Q: What does DD-RSH-CAM give for Zr on the La site (ZrLa) in rhombohedral perovskite LaAlO3 (remark: this method missed its lab check on levels)?
A: The zero-phonon line energy E_ZPL for capture of a hole by the defect with charge 0 is 5.06 eV, the lattice reorganization energy λ (h⁺ capture, initial q = 0) is 1.22 eV, the average vibrational quantum for hole capture by a center of charge 0 is 63 meV, the classical activation energy for non-radiative capture of a hole by the defect with charge 0 is 3.03 eV, the emission maximum assuming radiative hole capture by a center of charge 0 is 3.85 eV and the free-to-bound emission linewidth at 300 K (hole capture in charge state 0) is 0.71 eV.

Task: estimate the HSE06 result for a Fe interstitial defect (Fe_i) in MgAl2O4 spinel (space group Fd-3m, cubic) (remark: a lower state may be missing; this method missed its lab check on levels).
Answer: zero-phonon line energy E_ZPL for capture of a hole by the defect with charge +1 4.82 eV, lattice reorganization energy λ (h⁺ capture, initial q = +1) 1.21 eV, average vibrational quantum for hole capture by a center of charge +1 87 meV, lower bound on the Huang–Rhys factor S for hole capture in charge state +1 13.9, classical activation energy for non-radiative capture of a hole by the defect with charge +1 2.69 eV and emission maximum assuming radiative hole capture by a center of charge +1 3.61 eV

Task: estimate the DD-RSH-CAM result for Gd on the Sc site (GdSc) in ordered Sc0.125Al0.875N (space group Cm, monoclinic) (ordered phase of the alloy).
Answer: zero-phonon energy for electron capture at a centre of charge +1 4.85 eV, lattice relaxation energy for electron capture by the +1 charge state 0.84 eV, average phonon energy ⟨ħω⟩ for electron trapping at a defect of charge +1 71 meV, HR factor S, lower limit (e⁻ capture, charge state +1) 11.9, classical nonradiative multiphonon (NMP) barrier for electron capture in charge state +1 4.75 eV and emission peak energy for radiative electron capture in charge state +1 4.00 eV

Task: estimate the r2SCAN+rVV10 with HSE06 band edges result for Ir on the Al site (IrAl) in ordered AlSb0.5As0.5 (space group P-4m2, tetragonal) (ordered phase of the alloy).
Answer: zero-phonon energy for electron capture at a centre of charge +1 0.88 eV, lattice relaxation energy for electron capture by the +1 charge state 0.15 eV, average phonon energy ⟨ħω⟩ for electron trapping at a defect of charge +1 27 meV, HR factor S, lower limit (e⁻ capture, charge state +1) 5.8, classical nonradiative multiphonon (NMP) barrier for electron capture in charge state +1 0.85 eV and emission bandwidth at 300 K for electron capture by a center of charge +1 0.22 eV